Formula, Symmetry, Case, Theory, Remark, Result
rhombohedral CdSe (cadmium(II) selenide), R3m, -, r²SCAN, without LO-TO splitting, highest phonon wavenumber at q = 0 (without LO–TO splitting) 198 cm-1
tetragonal C2MoSiTa2, I4mm, -, r²SCAN, -, (ρλ)_c 69.47 10⁻¹⁶ Ω m²
rhombohedral AgCu, R-3m, at the lattice parameters of PtCu, AM05, -, in-plane ρ0 × λ (⊥ c) 7.239 10⁻¹⁶ Ω m²; (ρλ)_c 7.589 10⁻¹⁶ Ω m²
ZrSe2, R-3m, -, r²SCAN+D3(BJ), -, mean atomic volume 25.9 Å3/atom
tetragonal KPo2Rb3, P-4m2, -, r²SCAN+D3(BJ)-ATM, -, ΔEf -1.08 eV per atom
antiperovskite CSc3Tl, -, -, rev-vdW-DF2, without LO-TO splitting, highest phonon wavenumber at q = 0 (without LO–TO splitting) 442 cm-1
tetragonal Ga2Se6Sr3, I4/mmm, -, GGA-PBEsol, without LO-TO splitting, highest phonon wavenumber at q = 0 (without LO–TO splitting) 282 cm-1
tetragonal FeMnS2, P-4m2, -, HSE, -, electronic density of states near the Fermi level (within about 0.2 eV) 0.331 states/eV per atom; electron spin polarization in an energy window around EF 97.78 %; maximum local spin moment 3.927 Bohr magnetons
hexagonal BiFTe, P6_3mc, +2% biaxial strain parallel to (0001), r²SCAN+D3(BJ)-ATM, -, mean high-frequency relative permittivity 8.266; orientationally averaged refractive index in the long-wavelength limit 2.875
Hf2PtS6, P-3m1, "+2% uniaxial strain along [11-20], other dimensions held", rVV10, without LO-TO splitting, highest phonon wavenumber at q = 0 (without LO–TO splitting) 317 cm-1
In5As2Sb3, R3m, -0.75% biaxial strain in the (11-20) plane, PET-OMAD-S (machine-learned potential), -, lowest q = 0 optical phonon frequency ν_opt (minus sign if imaginary) 25.74 cm-1
monoclinic AgBa2Cu3O4, C2/m, at 1.5 GPa, r²SCAN, -, mean atomic volume 16.6 Å3/atom